DFT (PBEsol) run on HfMoN2 in Pnnm finished: bulk modulus B_0 = 311 GPa
r2SCAN meta-GGA run on Ce3GaN in Pm-3m (remark: doubtful) finished: formation energy = -0.95 eV atom⁻¹
DFT-LDA run on CsCuSe in Cmcm finished: transverse sound velocity v_t of the polycrystalline aggregate = 1.254 km s⁻¹, elastic Debye temperature θ_D = 129.9 K
DFT (PBEsol) run on Si2S3O in C2, +1% biaxial strain in the (010) plane finished: V/N = 20.5 Å^3/atom
r2SCAN meta-GGA run on CoGe2 in I4/mcm finished: formation energy = 0.05 eV atom⁻¹
WC run on ZrTi2Ni3Si3 in P3m1, +3% biaxial strain in the (0001) plane finished: calculated energy gap = 0.52 eV
OFR2 run on RbMoTeO6 in P312, -0.5% uniaxial strain along [0001] finished: mean density of states in a window of roughly ±0.2 eV centred on E_F = 0.195 states/eV per atom
r2SCAN meta-GGA run on Cd2HgSe3 in P3m1 (remark: doubtful: two programs disagree under PBEsol) finished: c-axis lattice thermal conductivity at 300 K = 1.286 W m-1 K-1